Calculated properties

GGA-PBEsol run on rhombohedral Pd5Sn (R32), Au_Pd (next to 10 Pd and 2 Sn), on 1 of 20 sublattice sites finished: density of states within about 0.4 eV of the Fermi level = 0.709 states/eV per atom
EV93 run on MgZr2Rh (P4mm), neutral Rh vacancy, 32-atom cell finished: density of states within about 0.4 eV of the Fermi level = 0.640 states/eV per atom
r²SCAN run on A15 Mo3Ge finished: density of states within about 0.4 eV of the Fermi level = 0.486 states/eV per atom
HSEsol run on Ti2NbTa2C5 (R-3m) finished: density of states within about 0.4 eV of the Fermi level = 0.236 states/eV per atom
HSE run on La2Cu3PtGe4 (P-4m2) finished: density of states within about 0.4 eV of the Fermi level = 0.332 states/eV per atom
r²SCAN run on triclinic Y2ZnSn (P-1), As_Sn, on 1 of 8 sublattice sites finished: density of states within about 0.4 eV of the Fermi level = 0.800 states/eV per atom
WC run on L12 PtCu3 finished: density of states within about 0.4 eV of the Fermi level = 0.516 states/eV per atom
GGA-PBEsol run on tetragonal Ta2NbGa2 (P4/mbm) finished: density of states within about 0.4 eV of the Fermi level = 0.369 states/eV per atom
GGA-PBEsol run on tetragonal TaCo2Cu (P4/mmm), Cu_Co⁰, 32-atom supercell finished: density of states within about 0.4 eV of the Fermi level = 0.537 states/eV per atom
r2SCAN+SOC run on orthorhombic Nb6WIr (Amm2), H_i⁰, 32-atom supercell finished: density of states within about 0.4 eV of the Fermi level = 0.619 states/eV per atom
LDA run on tetragonal Hf3Cu (P4/mmm), Zn_Cu, on 1 of 8 sublattice sites finished: density of states within about 0.4 eV of the Fermi level = 0.939 states/eV per atom
AM05 run on monoclinic ScHf2TaC4 (P2/m), Sc_Ta⁰, 32-atom supercell finished: density of states within about 0.4 eV of the Fermi level = 0.223 states/eV per atom
LDA run on Ba2Au3Sn4Ge (P-4m2), neutral Ba vacancy, 30-atom cell finished: density of states within about 0.4 eV of the Fermi level = 0.425 states/eV per atom
r2SCAN+SOC run on hexagonal Th5Pb4 (P63/mcm), Cd_Pb (8-fold site), on 1 of 16 sublattice sites finished: density of states within about 0.4 eV of the Fermi level = 0.767 states/eV per atom
r²SCAN run on Ti4InGeN2 (P-6m2), O substituting for N, 1 in 8 finished: density of states within about 0.4 eV of the Fermi level = 0.559 states/eV per atom
mBEEF run on hexagonal HfTe2 (P63mc), Hf_i⁰, 24-atom supercell finished: density of states within about 0.4 eV of the Fermi level = 0.422 states/eV per atom